Calculated properties

The (101) face of Sc4BBi2 (space group I4/mmm) (top layer half a layer of Sc, then Bi) was studied in r²SCAN, where its perpendicular relaxation of the outermost scandium atoms away from the slab's central plane equals -0.07 Å.
The (010) surface of Na3Fe(CO3)(PO4) (space group P21/m) (ending in half a plane of Na over O) was studied in r2SCAN+U, where its perpendicular relaxation of the outermost sodium atoms away from the slab's central plane equals -0.11 Å.
The (110) face of Ba3Sb2O (space group Pbam) (top layer Ba, then O) was studied in r2SCAN+rVV10, where its perpendicular relaxation of the outermost barium atoms away from the slab's central plane equals 0.11 Å.
Within r²SCAN, the (111) face of IrZr (space group Pm-3m) (top layer half a layer of Ir, then Zr) is found to have a perpendicular relaxation of the outermost iridium atoms away from the slab's central plane of -0.39 Å.
Within r²SCAN, the (001) face of LaAsS (space group Pnma) (top layer LaS, then As) is found to have a perpendicular relaxation of the outermost sulfur atoms away from the slab's central plane of -0.04 Å and a perpendicular relaxation of the outermost lanthanum atoms away from the slab's central plane of -0.20 Å.
Within r2SCAN+U, the (10-1) face of Co3YO6 (space group C2/m) (top layer 3 O, then YCo3) is found to have a perpendicular relaxation of the outermost oxygen atoms away from the slab's central plane of -0.01 Å.
The (103) surface of MoSi2-type Ti2Zn (space group I4/mmm) (ending in Ti2Zn over Ti2Zn) was studied in r²SCAN, where its perpendicular relaxation of the outermost zinc atoms away from the slab's central plane equals 0.02 Å.
The (001) face of trirutile Cr2TeO6 (top layer half a layer of TeO2, then CrO2) was studied in r2SCAN+U, where its perpendicular relaxation of the outermost tellurium atoms away from the slab's central plane equals -0.09 Å and its perpendicular relaxation of the outermost oxygen atoms away from the slab's central plane equals -0.17 Å.
The (001) face of GaMg6Ge2 (space group Immm) (top layer half a layer of Mg2Ga, then Mg2Ge) was studied in r²SCAN, where its perpendicular relaxation of the outermost magnesium atoms away from the slab's central plane equals -0.12 Å and its perpendicular relaxation of the outermost gallium atoms away from the slab's central plane equals 0.01 Å.
Within r²SCAN, the (0001) face of IrScCaO6 (space group P-31c) (top layer half a layer of Ca, then 3 O) is found to have a perpendicular relaxation of the outermost calcium atoms away from the slab's central plane of -1.37 Å.
The (110) face of AgFeS2O8 (space group C2/m) (top layer O, then S and O) was studied in r2SCAN+U, where its perpendicular relaxation of the outermost oxygen atoms away from the slab's central plane equals -0.08 Å.
Within r²SCAN, the (100) face of bcc gold (top layer Au, then Au) is found to have a perpendicular relaxation of the outermost gold atoms away from the slab's central plane of -0.06 Å.
Within r²SCAN, the (110) face of C16 NiZr2 (space group I4/mcm) (top layer half a layer of Zr, then Zr) is found to have a perpendicular relaxation of the outermost zirconium atoms away from the slab's central plane of -0.35 Å.
Within r²SCAN, the (010) face of bismuth niobate (space group Cmc21) (top layer O, then Bi) is found to have a perpendicular relaxation of the outermost oxygen atoms away from the slab's central plane of -0.14 Å.
The (100) face of GaTi5Sb2 (space group I4/mcm) (top layer Ti, then Sb) was studied in r²SCAN, where its perpendicular relaxation of the outermost titanium atoms away from the slab's central plane equals -0.35 Å.
The (001) surface of NbRh (space group P4/mmm) (ending in half a plane of Rh over Nb) was studied in r²SCAN, where its perpendicular relaxation of the outermost rhodium atoms away from the slab's central plane equals -0.20 Å.